With DFT-PBEsol, we obtain for a neutral missing hafnium atom (site 4 of 4) in Zr₂Hf₄C₃N₃ in Pmm2 (24-atom supercell) a density of states N(E) averaged over approximately EF ± 0.4 eV of 0.158 states/eV per atom. With DFT-HSE06, we obtain for neutral antisite strontium on the magnesium sublattice in Mg₂SrBaSi₂ in P4mm (24-atom supercell) a density of states N(E) averaged over approximately EF ± 0.4 eV of 0.070 states/eV per atom.